AgPdZr (I4mm)
functional: RPA@r2SCAN
ΔE_f: -0.48 eV per atom

VTi2HfN4 (Cm)
functional: HSE06
remark: doubtful: it includes the strain energy of another functional's geometry
ΔE_f: -1.66 eV per atom

AlMo3C2 MAX phase
functional: PET-OMat-S (machine-learned potential)
Hill-averaged shear modulus G_H: 104.3 GPa
polycrystalline Young's modulus (Hill): 268.5 GPa
elastic stiffness c11: 325.9 GPa
elastic stiffness c12: 116.2 GPa
elastic stiffness c13: 167.7 GPa
elastic stiffness c33: 346.0 GPa

SiSeO (P31)
functional: PET-MAD-S 1.6 (machine-learned potential)
atomic volume: 19.4 Å³/atom